bulk ZnCl2 (Pna21), etch reaction ZnCl2(s) + 2 HI(g) → ZnI2(g) + 2 HCl(g) by rev-vdW-DF2//r²SCAN+rVV10 (remark: only r2SCAN+rVV10 has a lab check's verdict) => overall reaction energy, normalised to the number of atoms removed 0.81 eV